First-principles data

According to SevenNet-0 (machine-learned potential), Mn2CoAl2B2 in Cmmm (remark: doubtful: it relaxed to a cell whose proportions differ from the given one's by over 8%; without LO-TO splitting) has a highest zone-center phonon frequency of 733 cm⁻¹.